Simulation summary

1. α-cristobalite SiO$_{2}$(101) with 4.9 Q3 silanols (single Si-OH) per nm², reaction O-SiH2I* + H2O → O-SiH2(OH)* + HI (co-reactant's ligand exchange; following O-H* + SiH2I2 → O-SiH2I* + HI; the grafted Si is bonded to one O of the surface), in-plane supercell area 1.63 nm²: ωB97M-V//r2SCAN+rVV10 (remark: r2SCAN+rVV10 missed its lab check on barriers; the saddle covers only part of the step) activation barrier (from the adsorbed state) 0.61 eV, transition-state energy (relative to the separated reactants) -0.06 eV, reverse barrier (from an intermediate) 0.66 eV